Calculated properties

1. In4Sn3O12 (P-1): HSE06 calculated band gap 2.8 eV [measured: In4Sn3O12 (R-3): optical gap 3.5 eV (rough estimate from transmission spectrum, degenerate n-type sputtered film, optical transmission)]
2. Nb4CoP (P4/mcc): r2SCAN net moment 0.0 μB per atom